DFT (r2SCAN) gives ZnBeSe2 (space group Pm) a mass per unit volume of 4.85 g/cc and an atomization energy per atom of 3.44 eV per atom.
r2SCAN+D4 gives triclinic CrTe3 (space group P-1) an E_exf of 16.9 meV Å⁻² and an exfoliation energy per unit area without the van der Waals term of 4.7 meV Å⁻².
RPBE gives the marcasite-type RuN2 (101) surface an E_ads(H) from RPBE of -0.03 eV.
DFT (r2SCAN) predicts that rhombohedral Sc7Gd6BaO13F (space group R3) has a mass per unit volume of 5.32 g/cc, an energy relative to competing phases of 169 meV atom⁻¹ and an atomization energy per atom of 6.30 eV per atom.